DFT results

AsCa4P2Rb [P4/mmm, tetragonal] was studied in AM05, where its volume equals 34.0 Å³/atom.

Al3NiTa2 [P63/mmc, hexagonal] was studied in r²SCAN+rVV10, where its density of states within about 0.4 eV of the Fermi level equals 0.412 states/eV per atom.